Calculated properties

a learned potential gives HfTi2Os3 [P4/mmm] (pair: Hf Ti) a cost of the cheapest exchange of two atoms by a learned potential, in cells that it relaxed and DFT didn't of 0.12 eV and a height of the lowest other order in the smallest cells, or in any if it lies clearly below the crystal, by a learned potential, in cells that it relaxed and DFT didn't of 9 meV per atom.
r2SCAN predicts that Ca3InAs3 [Pnma] has a volume of 26 Å³/atom.